| formula | space group | system | functional | remark | result | experiment |
|---|---|---|---|---|---|---|
| O3-NaScO2 | #166 | - | GGA-PBE | doubtful | lowest zone-center optical phonon frequency (negative if imaginary) 130.6 cm^-1 | - |
| GeBiSb3Te7 | #156 | -1.5% (0001) biaxial strain | r²SCAN+rVV10 | - | relative change in the (0001) interplanar spacing 1.692 % | - |
| Zr3Ti2Si3 | #193 | - | r²SCAN | - | formation energy from the elements -0.90 eV per atom | - |
| SrMn4AlO7 | #36 | - | PBE+U | - | maximum local spin moment 4.570 μB | - |
| Pt2Ni2GeSi3 | #6 | - | PET-OMat-S (machine-learned potential) | - | Hill-averaged shear modulus G_H 62.36 GPa; VRH-averaged elastic modulus E 165.4 GPa; Poisson's ratio (Voigt–Reuss–Hill average) 0.327; aggregate compressional wave velocity V_P 4.989 km/s; polycrystalline shear wave velocity 2.532 km/s; elastic Debye temperature θ_D 349.1 K | - |
| BaZrO2Se | P4/mmm | - | SCAN | - | formation energy from the elements -2.80 eV per atom | - |
| NaLi2CuTiSe4 | #111 | - | GLLB-SC | - | electron effective mass m* 1.32 m_e | - |
| gallium(III) nitride | - | +1.2% (0001) biaxial strain | SevenNet-0 (machine-learned potential) | - | strain-induced change in total energy 3.963 meV atom⁻¹; mean in-plane stress σ_∥ (positive = tensile) 4.409 GPa | - |
| ScHf2Nb | #25 | -2% (001) biaxial strain | SevenNet-0 (machine-learned potential) | doubtful: it relaxed to a cell whose proportions differ from the given one's by over 8% | strain-induced change in total energy 3.259 meV atom⁻¹; mean in-plane stress σ_∥ (positive = tensile) -1.097 GPa | - |
| Mo4S5Se3 | P3m1 | +1% biaxial strain in the (0001) plane | GFN1-xTB (tight binding) | doubtful: it relaxed to a cell whose proportions differ from the given one's by over 8% | electron effective mass m* 0.80 m_e | - |
| In2GaAlN4 | #82 | +1.5% (001) biaxial strain | PBE+D3 | - | strain-induced change in total energy 3.435 meV atom⁻¹; mean in-plane stress σ_∥ (positive = tensile) 2.707 GPa | - |
| TaS | Pnma | on the lattice of VS | revPBE | - | electronic density of states near the Fermi level (within about 0.4 eV) 0.468 states/eV per atom | - |
| gallium monosulfide | - | ultrathin sheet, -0.8% uniaxial strain along the shortest lattice vector | PW91 | - | VBM depth below vacuum 6.30 eV | - |
| Cr2Ga | #139 | - | r²SCAN | - | lowest zone-center optical phonon frequency (negative if imaginary) 211.5 cm^-1 | - |
| Mg2Pb | Fm-3m | +2% uniaxial strain along [110] | PET-OMat-S (machine-learned potential) | - | strain-induced change in total energy 1.802 meV atom⁻¹; uniaxial stress (+ tensile, − compressive) 1.070 GPa | - |
| titania | #136 | lattice parameters set to SnO2 values | mBJ | doubtful | electron effective mass m* 0.99 m_e | unstrained TiO2 (anatase, I41/amd): electron mass = 1 m_e (approximate) |